Within PBEsol, 4H-germanium in #194 (-3% biaxial strain in the (10-10) plane) is found to have an energy difference ΔE with respect to the unstrained lattice of 19.88 meV atom⁻¹ and a half-trace of the in-plane stress tensor (compression negative) of -4.926 GPa.
Within PW91, cadmium diarsenide (CdAs2) in #98 (+1% biaxial strain in the (001) plane) is found to have an energy difference ΔE with respect to the unstrained lattice of 0.865 meV atom⁻¹ and a half-trace of the in-plane stress tensor (compression negative) of 0.508 GPa.
Within PET-MAD-S 1.6 (machine-learned potential), VW2MoSi8 in #10 (+1% biaxial strain in the (010) plane) is found to have an energy difference ΔE with respect to the unstrained lattice of 3.945 meV atom⁻¹ and a half-trace of the in-plane stress tensor (compression negative) of 4.754 GPa.
tungsten disulfide (WS2) in #194 (+1.2% biaxial strain in the (0001) plane) was studied in GFN1-xTB (tight binding), where its energy difference ΔE with respect to the unstrained lattice equals 3.561 meV atom⁻¹ and its half-trace of the in-plane stress tensor (compression negative) equals 2.730 GPa.